Computed values

rev-vdW-DF2 predicts that BH on Co(0001) (simulation cell of 0.85 nm² in the surface plane) (remark: not checked against measurements; lies above a mixture of thinner and denser layers in rev-vdW-DF2) has an average formation energy per adsorbate with respect to BH$_3$ and H$_2$ gases, 9.4 adsorbates/nm² of -1.49 eV and an average formation energy per adsorbate with respect to BH$_3$ and H$_2$ gases, 16.5 adsorbates/nm² of -1.46 eV.